Within Stillinger-Weber (force field), CdHg4Se3Te2 in #44 (remark: without LO-TO splitting) is found to have an ω_max(Γ) of 232 cm^-1.

Within PET-OMat-S (machine-learned potential), V3C2 in #63 (remark: without LO-TO splitting) is found to have an ω_max(Γ) of 765 cm^-1.

Within DFT (PBEsol), BeCN2 in #119 (remark: without LO-TO splitting) is found to have an ω_max(Γ) of 2128 cm^-1.

Li2BaSiTe4 in I-42m was studied in DFT (PBEsol) (remark: without LO-TO splitting), where its ω_max(Γ) equals 349 cm^-1.

Ti4FePd3 in P4/mmm was studied in DFT (PBEsol) (remark: without LO-TO splitting), where its ω_max(Γ) equals 308 cm^-1.

Within DFT (PBEsol), Sc2Ge2Se5 in #8 (remark: without LO-TO splitting) is found to have an ω_max(Γ) of 251 cm^-1.

KLiCu2Cl4 in I222 was studied in MACE-MPA-0+D3(BJ) (machine-learned potential) (remark: without LO-TO splitting), where its ω_max(Γ) equals 368 cm^-1.

PdGaF6 in #2 was studied in DFT (PBEsol) (remark: without LO-TO splitting), where its ω_max(Γ) equals 584 cm^-1.

FeBiO4 in #109 was studied in SevenNet-0 (machine-learned potential) (remark: without LO-TO splitting), where its ω_max(Γ) equals 623 cm^-1.

Y3Rh2NiIn3 in #189 was studied in PET-OMat-S (machine-learned potential) (remark: without LO-TO splitting), where its ω_max(Γ) equals 182 cm^-1.

Ta2BP in #194 was studied in PET-OMAD-S (machine-learned potential) (remark: without LO-TO splitting), where its ω_max(Γ) equals 667 cm^-1.

Within MACE-MPA-0 (machine-learned potential), W5Cr in #12 (remark: without LO-TO splitting) is found to have an ω_max(Γ) of 268 cm^-1.

Within DFT (r2SCAN), Ta3TiC3Si in #8 (remark: without LO-TO splitting) is found to have an ω_max(Γ) of 743 cm^-1.

Within DFT (r2SCAN), CuNi3Sn2Sb in #8 (remark: without LO-TO splitting) is found to have an ω_max(Γ) of 257 cm^-1.

Within DFT (PBEsol), MgZn4Se5 in #82 (remark: without LO-TO splitting) is found to have an ω_max(Γ) of 285 cm^-1.

AgCu2Al in Pmmn was studied in PET-OMat-S (machine-learned potential) (remark: without LO-TO splitting), where its ω_max(Γ) equals 283 cm^-1.